Calculated properties

Task: estimate the CCSD(T)//PBE0-D3(BJ) result for the gas-phase reaction GaF3 + H2O → GaF2(OH) + HF (remark: not checked against measurements; the saddle lies below the separated products; the reactants first form a complex; the barrier from the reactants' complex may be much higher).
Answer: one-step activation enthalpy at 298 K relative to the separated reactants -33.4 kJ/mol

Task: estimate the CCSD(T)//PBE0-D3(BJ) result for the gas-phase reaction TaH5 + H2O → TaH4(OH) + H2 (remark: not checked against measurements; the reactants first form a complex; the barrier from the reactants' complex may be much higher).
Answer: one-step activation enthalpy at 298 K relative to the separated reactants -45.5 kJ/mol

Q: What does r2SCAN-D4//ωB97X-D3(BJ) give for the gas-phase ligand exchange MoH2Cp2 + AlI3 → MoHCp2I + AlHI2 (remark: not checked against measurements; the saddle lies below the separated products)?
A: The enthalpy of activation at 298 K (singlet pathway, from separated reactants) is 20.8 kJ/mol.

Q: What does PW6B95-D3(BJ)//ωB97X-D3(BJ) give for the gas-phase abstraction GeCl4 + CH3 → GeCl3 + CH3Cl (remark: the same calculation in ωB97M-V missed its lab check on activation energies)?
A: The enthalpy of the doublet transition state relative to the separated reactants at 298 K is 52.9 kJ/mol.